Within optB88-vdW, $\mathrm{As_{Si}}$ (site 3 of 5) in Mo2 Si10 W3 (I4/mmm) (doped with 10% arsenic) is found to have a density of states within about 0.4 eV of the Fermi energy of 0.202 states/eV per atom. Al3 Y4 Zn1 (P4/mmm) was studied in MACE-MPA-0 (machine-learned potential), where its elastic modulus C$_{44}$ equals 53.75 GPa and its Poisson's ratio ν$_{H}$ in the Hill approximation equals 0.258. Ga4 In2 Se1 Te5 (Cm) was studied in PET-OMAD-S+D3(BJ) (machine-learned potential), where its G$_{H}$ equals 18.94 GPa, its aggregate Young's modulus Y (VRH) equals 47.36 GPa and its Poisson's ratio ν$_{H}$ in the Hill approximation equals 0.250. Within vdW-DF-cx, a (100) film of MoAl (about 8 Å thick, with Ti for the outermost Al) is found to have a density of states within about 0.2 eV of the Fermi energy of 0.854 states/eV per atom. Ag1 Cu4 (110) (I4/mmm) (7.5 Å thick) was studied in r²SCAN+D4 (remark: doubtful), where its density of states within about 0.2 eV of the Fermi energy equals 0.326 states/eV per atom. Ag1 Al1 Sr2 (010) (P2$_{1}$/m) (11.6 Å thick) was studied in DFT-PBEsol, where its surface energy equals 0.67 J/m^2. $\mathrm{Ni_{Au}}$ in Au1 Rb3 Sn4 (Pmmn) (on 1 of 4 sublattice sites) was studied in r²SCAN+rVV10, where its net spin magnetization integrated over the cell equals 1 Bohr magnetons and its largest atomic spin magnetic moment equals 0.503 Bohr magnetons. Within DFT (LDA), the (100) surface of CaAg2GaS4 (I-42m) (10.2 Å film) is found to have a density of states within about 0.2 eV of the Fermi energy of 0.448 states/eV per atom. Within DFT (LDA), Al1 N5 Sc2 Y2 (100) (C2/m) (18.8 Å thick) (remark: doubtful: it includes the strain energy of another functional's geometry) is found to have a surface energy of 3.02 J/m^2. Within DFT-PBEsol, the (110) surface of CsAgS3 (C2/c) (10.3 Å film) (remark: doubtful: a label or description may not fit the structure that was computed) is found to have an electron affinity (EA) of 3.29 eV. Hf1 Nb2 Si2 (100) (P4/mbm) (6.8 Å thick) was studied in MS0, where its computed E$_{gap}$ equals 0.00 eV. Al4 Co5 W1 (P4/mmm) was studied in DFT (r2SCAN), where its density of states within about 0.2 eV of the Fermi energy equals 0.407 states/eV per atom. Neutral $\mathrm{v_{O}}$ (next to 5 Mg and 1 Zn) in Mg6 O8 V1 Zn1 (P4/mmm) (cell size N$_{atoms}$ = 32) was studied in PBEsol+DMFT, where its highest long-lived on-site d-electron moment in the paramagnetic (PM) phase equals 2.915 Bohr magnetons and its max. instantaneous d moment equals 2.990 Bohr magnetons. Within HSE06+D3, a two-dimensional structure of Ga3 In1 Se2 Te2 (Cm) (number of layers: 2) is found to have a computed direct band gap of 1.269 eV. Within PBEsol+D3(BJ), $\mathrm{B_{O}}$ in cubic MgO$_{2}$ (doped with 12.5% boron) is found to have a net spin magnetization integrated over the cell of 1 Bohr magnetons and a largest atomic spin magnetic moment of 0.253 Bohr magnetons. Within DFT (r2SCAN), Ag1 Ba2 In2 (010) (C2/m) (10.4 Å thick) is found to have a density of states within about 0.2 eV of the Fermi energy of 0.681 states/eV per atom. Co1 Pt1 Si1 (110) (F$\bar{4}$3m) (3.9 Å thick) was studied in DFT-PBEsol, where its surface energy equals 2.16 J/m^2. Neutral $\mathrm{N_{i}}$ in Sb1 Sc1 Te1 (I4/mmm) (cell size N$_{atoms}$ = 30) was studied in r²SCAN+D3(BJ)-ATM+SOC, where its computed energy separation between the highest filled and lowest empty states equals 0.000 eV. $\mathrm{Sc_{Ca}}$ in Ca2 Pt3 Rh1 Si4 (C222) (on 1 of 6 sublattice sites) was studied in DFT (r2SCAN), where its substitutional energy equals -0.08 eV. Within hybrid DFT (HSE06), Pd1 S1 Sn1 (010) (Pca2$_{1}$) (6.1 Å thick) is found to have a work function Φ of 3.97 eV. Within DFT (r2SCAN), $\mathrm{Bi_{Mn}}$ in F2 Mn1 Sr2 Te2 (P$\bar{4}$m2) (on 1 of 4 sublattice sites) is found to have a substitutional energy of 2.65 eV. A two-dimensional structure of Fe1 Ni1 Se4 (C2/m) (layer count 1) was studied in r²SCAN+rVV10, where its ΔE$_{f}$ equals -0.19 eV per atom. The (100) surface of SrMoNiP2 (I-4m2) (7.8 Å film) was studied in HISS, where its work function Φ equals 3.93 eV. Within SevenNet-0 (machine-learned potential), neutral $\mathrm{Au_{Sc}}$ (next to 8 Au) in Au3 Pt1 Sc4 (Pmmm) (32-atom cell, chemical potentials of the pure elements) is found to have an E$_{f}$ of 0.17 eV. Ir2 Si1 (001) (Pnma) (11.5 Å thick) was studied in DFT (r2SCAN), where its density of states within about 0.2 eV of the Fermi energy equals 0.590 states/eV per atom. Ag substituting for Hg in HgZn2S3 (P21) (1 in 4) was studied in DFT-PBEsol, where its substitutional energy equals 0.75 eV. Within vdW-DF3-opt1, a film, in (010) orientation, of Al2 Ga1 N3 (film thickness ~14 Å, {110}-oriented with respect to the parent cubic axes) is found to have an electron affinity (EA) of 3.59 eV. Sr2PdNi3Sn4 (P-4m2) was studied in DFT (LDA), where its density of states within about 0.4 eV of the Fermi energy equals 0.617 states/eV per atom. CuBi3O6 (P2/m) was studied in DFT-PBEsol (remark: doubtful), where its relative permittivity ε$_{r}$ (electronic contribution, averaged over directions) equals 10.36 and its long-wavelength index of refraction (isotropic average) equals 3.218. Within DFT-PBEsol, As1 La1 Sb1 Y1 (R3m) is found to have a volume of 28.4 Å³ per atom. Neutral $\mathrm{O_{i}}$ in O1 Y3 (P6$_{3}$22) (cell size N$_{atoms}$ = 24) was studied in DFT (LDA), where its density of states within about 0.4 eV of the Fermi energy equals 1.073 states/eV per atom. Within DFT-PBEsol, Ba2 N3 P1 (001) (P$\bar{1}$) (12.5 Å thick) is found to have an E$_{vac}$ − E$_{VBM}$ of 3.40 eV.